| Formula | Symmetry | System | Functional | Mean distance to the nearest neighbour [Å] | Distance between the film's outermost nuclei [Å] | Shortest distance between two atoms [Å] |
|---|---|---|---|---|---|---|
| (110) LiZn surface | Pm-3m | 10.7 Å film | PBEsol | 2.613 | 9.580 | 2.525 |
| (010) PtPdGeSi surface | P2_1/m | 7.2 Å film | PBEsol | 2.407 | 5.682 | 2.364 |